Calculated properties

[HSE06 hybrid DFT] Pb2MnB2O6 (C2/m): largest magnitude of the magnetisation integrated over one Mn-centred atomic sphere = 4.26 μB
[HSE06 hybrid DFT] gamma0-MgLi2SiO4: computed band gap E_g = 6.67 eV
[r2SCAN meta-GGA] PdTaTiHf (P4mm): heat of formation = -0.31 eV/atom
[r2SCAN meta-GGA] GaAu8 (Immm): Fermi-level DOS including spin-orbit effects = 0.30 per eV per atom
[r2SCAN shifted to the HSE06 gap] Ba3Ga2(HPO3)6 (R-3): direct-transition absorption onset at α = 1 × 10⁴ cm⁻¹ = 7.45 eV, computed absorption onset energy minus bandgap = 0.40 eV, direct-transition absorption onset at α = 10 × 10⁴ cm⁻¹ = 8.11 eV, direct absorption coefficient at 589 nm = 0.00 per μm, limiting efficiency of a 0.5-micrometre-thick solar cell based on the direct absorption spectrum = 0.0 %
[r2SCAN meta-GGA] Y2Rh3GaSi4 (P-4m2): wavelength of the reflectance dip = 550 nm, reflectivity at the dip = 40 %
[r2SCAN+rVV10] V4SiTe8 (F-43m): zz component of the V electric-field-gradient tensor in its principal axis system = 0.95 ×10²¹ V/m², EFG asymmetry parameter η at the V site = 0.00, abs(C_Q) for V = 1.19 MHz, highest V NQR frequency = 0.256 MHz, zz component of the Si electric-field-gradient tensor in its principal axis system = 0.00 ×10²¹ V/m²
[r2SCAN+U] Ag2GaCrO4 (P-3m1): net spin moment = 0.00 μB/atom
[r2SCAN meta-GGA] Ir3CaGe2 (P6/mmm): shortest Ir–Ge distance = 2.49 angstrom, shortest Ca–Ge distance = 3.25 angstrom
[r2SCAN shifted to the HSE06 gap] Li3RbS2 (C2/m): direct-transition absorption onset at α = 1 × 10⁴ cm⁻¹ = 4.22 eV, computed absorption onset energy minus bandgap = 0.08 eV, direct-transition absorption onset at α = 10 × 10⁴ cm⁻¹ = 4.98 eV, direct absorption coefficient at 589 nm = 0.00 per μm, limiting efficiency of a 0.5-micrometre-thick solar cell based on the direct absorption spectrum = 0.0 %
[r2SCAN meta-GGA] MgFeGe (P4/nmm): Fe 3d PDOS at E_F (states/eV/Fe atom) = 0.67, Ge 4s PDOS at E_F (states/eV/Ge atom) = 0.030, Ge 4p PDOS at E_F (states/eV/Ge atom) = 0.41
[r2SCAN+U] 6H-CsNiF3 (P63/mmc): saturation magnetization = 0.10 T [experimental value: CsNiF3 (phase not stated): saturation moment per atom = 0.12 μB (4.2 K, not the form ordering near 2.7 K)]
[r2SCAN meta-GGA] Pd8LaP2 (C2/m) (remark: metallic, and in good metals electrons carry most of the heat): Pugh ratio (K/G) = 3.09, P-wave velocity V_P = 4.69 km s⁻¹, v_t = 2.23 km s⁻¹, average speed of sound = 2.51 km s⁻¹, Debye temp. = 295 K, lower limit of lattice thermal conductivity = 0.79 W m-1 K-1
[r2SCAN meta-GGA] TaLaSr2N4 (Pmn2_1): shortest Ta–N distance = 1.93 angstrom, shortest La–N distance = 2.30 angstrom, shortest Sr–N distance = 2.43 angstrom
[r2SCAN meta-GGA] Al2AuPd2 (Cmc2_1): plasma frequency ω_p = 5.58 eV, root-mean-square Fermi velocity = 7.60 ×10⁵ m/s, product of resistivity and mean free path = 12.7 ×10⁻¹⁶ Ω m², ω_p,min = 4.74 eV, highest plasma frequency ω_p in any direction = 6.26 eV, ρλ along the most favorable axis = 10.6 ×10⁻¹⁶ Ω m²
[HSE06 hybrid DFT] BiAcCa2O6 (R3): computed lowest direct bandgap = 3.79 eV, computed band-gap energy (incl. SOC) = 3.20 eV, computed spin-orbit-corrected direct band-gap energy = 3.71 eV
[r2SCAN meta-GGA] Ca5MnN5 (Pbcm): average volume per atom = 15.1 Å³/atom
[r2SCAN meta-GGA] Sn2ZnNa4Rb2 (C2/m): Fermi-level DOS including spin-orbit effects = 0.08 per eV per atom
[GW (G0W0@r2SCAN)] rock-salt ZnO: computed lowest direct bandgap = 4.24 eV, VBM quasiparticle weight Z = 0.78, quasiparticle renormalization factor Z at the CBM = 0.83, computed spin-orbit-corrected direct band-gap energy = 4.22 eV [experimental value: ZnO (P63mc): band gap = 3.44 eV (0 K)]
[HSE06 hybrid DFT] CaB2O4(II): computed band gap E_g = 7.90 eV
[r2SCAN meta-GGA] Mn2Ac2O3Se2 (I4/mmm): antiferromagnetic transition temperature = 115 K, magnetic transition temperature from mean-field theory (MFT) = 402 K, Curie-Weiss temperature θ_CW = -724 K, magnon bandwidth = 41 meV, max. magnon speed = 11 km s⁻¹
[HSE06 hybrid DFT] C14H19NO2 (P2_1): computed lowest direct bandgap = 4.34 eV, computed band-gap energy (incl. SOC) = 4.34 eV
[r2SCAN meta-GGA] Zr2Pt9In (P4/mmm): imaginary part of the interband dielectric function at 3 eV = 24, imaginary part of the interband dielectric function at 5 eV = 8.8
[r2SCAN+rVV10] As2S3 (R-3m): m*_DOS (electrons) = 0.52 m₀, conduction band effective density of states N_c at 300 K = 9.4e+18 cm⁻³, energy separation to the next conduction band = 0.18 eV, effective hole mass = 0.56 m₀, m_dh* = 2.5 m₀, N_V (300 K) = 9.7e+19 cm⁻³